Calculated properties

compound	case	theory	remark	Bader charge of the reacting Ga atom at the transition state [e]	Bader charge of the reacting C atom at the transition state [e]
hydroxylated (0001) surface of wurtzite-type ZnO, bearing 5.6 bridging OH groups per square nanometre	reaction O-GaEt2* + H2O → O-GaEt(OH)* + C2H6 (co-reactant's ligand exchange; following O-H* + GaEt3 → O-GaEt2* + C2H6; the grafted Ga is bonded to one O and one OH of the surface), in-plane supercell area 1.08 nm²	r²SCAN+rVV10	the polar slab has an unscreened field; the saddle covers only a later part of the step	1.63	-0.39